First-principles data

compound; symmetry; system; method; remark; result
Na2Pd3O4; Immm; Ga_Pd center (site 2 of 2), 1 of 12 replaced; HSE06; doubtful: it includes the strain energy of another functional's geometry; ΔE_sub -0.8 eV
rock-salt HfN; Fm-3m; Pt substituting for Hf, 1 in 16; r²SCAN+SOC; doubtful: it includes the strain energy of another functional's geometry; ΔE_sub 4.9 eV
Sn5S6; C2/m; -; PBEsol; without LO-TO splitting; maximum zone-center phonon frequency (no LO-TO splitting) 243 1/cm
(110) BeCdSe2 surface; Pmc2_1; 13.5 Å thick; r²SCAN; -; EA 3.6 eV